When Bi3In12Sb in P4/mmm is calculated with r²SCAN+rVV10, the width of hyperbolic range is 0.00 eV and the mean interband ε2 from 800 to 2500 nm is 73.
We ran r2SCAN on Rh5LaSb2 in Immm and found that its width of hyperbolic range is 0.00 eV and its mean interband ε2 from 800 to 2500 nm is 39.